Within HSE06 hybrid DFT, Ti incorporated on the Hf sublattice next to N incorporated on the O sublattice in monoclinic HfO₂ (space group P2₁/c) (charge 0, spin 1/2, on the O site with 3 Hf at a mean 2.08 Å, about C1 symmetry, nucleus: O with 1 Ti at 1.87 Å and 2 Hf at 2.12 to 2.19 Å, 2.65 Å from the atom with the most spin) (remark: this charge is never the stable one) is found to have a ¹⁷O isotropic hyperfine coupling constant of -13.7 MHz, a ¹⁷O dipolar hyperfine coupling T (A∥ = a_iso + 2T) of -9.54 MHz, a ¹⁷O NQCC of -1.51 MHz, an asymmetry parameter of the electric-field-gradient (EFG) tensor of 0.44, a N↑ − N↓ in the atom's Voronoi cell of 0.057 electrons and an integrated s spin density inside the atomic PAW sphere of 0.002 electrons. C on Al's site next to Mg on Al's site in α-Al2O3 (space group R-3c) (charge +2, spin 1, about C1 symmetry, nucleus: O with 4 Al at 1.88 to 2.05 Å, 4.47 Å from the atom with the most spin) was studied in DD-PBE0 on HSE06 geometries, where its ¹⁷O isotropic hyperfine coupling constant equals -15.1 MHz, its ¹⁷O dipolar hyperfine coupling T (A∥ = a_iso + 2T) equals -14.0 MHz, its ¹⁷O NQCC equals -1.02 MHz and its N↑ − N↓ in the atom's Voronoi cell equals 0.159 electrons. Ta incorporated on the Zr sublattice next to N incorporated on the O sublattice in monoclinic ZrO₂ (charge -1, spin 1/2, on the O site with 4 Zr at a mean 2.21 Å, about C1 symmetry, nucleus: O with 3 Zr at 2.15 to 2.28 Å and 1 Ta at 2.26 Å, 2.26 Å from the atom with the most spin) was studied in r2SCAN on HSE06 geometries (remark: in a test radical the isotropic part was over 25% off the all-electron value), where its ¹⁷O isotropic hyperfine coupling constant equals -2.67 MHz and its ¹⁷O dipolar hyperfine coupling T (A∥ = a_iso + 2T) equals -2.97 MHz.